Computed values

An O atom (bonded to 1 In, 1 Ga and 2 Zn; 3.89 Å from the defect) at interstitial H (charge -1; as a hydroxyl; nearest metals Ga at 2.4 Å, Zn at 2.5 Å, In at 2.5 Å, Zn at 3.0 Å and In at 3.0 Å) in low-density non-crystalline InGaZnO4 (mass density 4.75 g/cm³) was studied in r2SCAN meta-GGA (remark: such values missed their lab check; a learned potential made the glass; it may ionize in a larger cell; metals trap two of the electrons, and in HSE06 such forms are almost never as stable as charge +1), where its ¹⁷O NMR quadrupolar coupling parameter C_Q equals -2.69 MHz and its asymmetry parameter of the nuclear quadrupole interaction equals 0.24. An O atom (of a hydroxyl; neighbours In at 2.22 Å (which has 6 O), In at 2.24 Å (6 O), In at 2.65 Å (6 O); H at 0.974 Å; 0.97 Å from the defect) at interstitial H (charge -1; as a hydroxyl; nearest metals Zn at 2.6 Å, In at 2.7 Å, In at 2.8 Å, Zn at 2.9 Å and In at 3.1 Å) in amorphous In-Zn oxide (In:Zn = 2:1) was studied in LAK on r2SCAN geometries (remark: such values missed their lab check; a learned potential made the glass; it may ionize in a larger cell; metals trap two of the electrons, and in HSE06 such forms are almost never as stable as charge +1), where its ¹⁷O NMR quadrupolar coupling parameter C_Q equals -6.02 MHz and its asymmetry parameter of the nuclear quadrupole interaction equals 0.09. Within HSE06 on r2SCAN geometries, an O atom (bonded to 2 In and 2 Zn; 2.83 Å from the defect) at an O vacancy (charge 0; the missing O was bonded to 3 In and 1 Ga; nearest metals In at 2.0 Å, In at 2.1 Å, In at 2.3 Å, Ga at 2.6 Å and In at 3.5 Å) in amorphous In-Ga-Zn oxide (In:Ga:Zn = 5:1:3) (remark: such values missed their lab check; a learned potential made the glass; it may ionize in a larger cell) is found to have a ¹⁷O NMR quadrupolar coupling parameter C_Q of 1.95 MHz. Within HSE06 on r2SCAN geometries, an O atom (of a hydroxyl; neighbours Ga at 1.87 Å (which has 5 O); H at 0.969 Å; 0.97 Å from the defect) at interstitial H (charge -1; as a hydroxyl; nearest metals Ga at 2.4 Å, Zn at 2.6 Å, In at 3.0 Å, Ga at 3.1 Å and Zn at 3.3 Å) in amorphous indium gallium zinc oxide with an atomic ratio of In:Ga:Zn = 1:3:2 (remark: such values missed their lab check; a learned potential made the glass; metals trap two of the electrons, and in HSE06 such forms are almost never as stable as charge +1; includes a lasting rearrangement of the glass; the sign means little, as η is near 1) is found to have a ¹⁷O NMR quadrupolar coupling parameter C_Q of 7.24 MHz and an asymmetry parameter of the nuclear quadrupole interaction of 0.88. Within r2SCAN with semicore states, an O atom (bonded to 4 In at 2.14 to 2.31 Å) in a-InGaO (In:Ga = 3:1) (pristine structure from quench run 3) (remark: such values missed their lab check; a learned potential made the glass) is found to have a ¹⁷O NMR quadrupolar coupling parameter C_Q of 2.27 MHz. Within r2SCAN meta-GGA, an O atom (bonded to 2 Ga and 2 Zn at 1.84 to 2.09 Å) in amorphous indium gallium zinc oxide with an atomic ratio of In:Ga:Zn = 3:2:1 (pristine structure from quench run 1) (remark: such values missed their lab check; a learned potential made the glass) is found to have a ¹⁷O NMR quadrupolar coupling parameter C_Q of -2.46 MHz and an asymmetry parameter of the nuclear quadrupole interaction of 0.46. Within LAK on r2SCAN geometries, an O atom (bonded to 3 In and 1 Ga; to 2 In and 1 Ga without the defect; 3.37 Å from the defect) at an O vacancy holding one H (charge -1; as H on metal; the missing O was bonded to 1 In, 1 Ga and 1 Zn; nearest metals In at 2.2 Å, In at 2.6 Å, Ga at 3.3 Å, Zn at 3.6 Å and Ga at 3.8 Å) in amorphous indium gallium zinc oxide with an atomic ratio of In:Ga:Zn = 2:1:1 (remark: such values missed their lab check; a learned potential made the glass; it may ionize in a larger cell; metals trap two of the electrons, and in HSE06 such forms are almost never as stable as charge +1; includes a lasting rearrangement of the glass) is found to have a ¹⁷O NMR quadrupolar coupling parameter C_Q of -3.21 MHz. An O atom (bonded to 3 In and 1 Zn at 2.07 to 2.18 Å) in amorphous In-Ga-Zn oxide (In:Ga:Zn = 2:1:2) (defect-free, quenched sample 4) was studied in HSE06 on r2SCAN geometries (remark: such values missed their lab check; a learned potential made the glass), where its ¹⁷O NMR quadrupolar coupling parameter C_Q equals 1.83 MHz.